## SnNpRbTe3 (No. 11)
r2SCAN+rVV10 results
average Rb Bader charge: 0.80 e
average Np Bader charge: 1.66 e
average Sn Bader charge: 0.49 e
average Te Bader charge: -0.98 e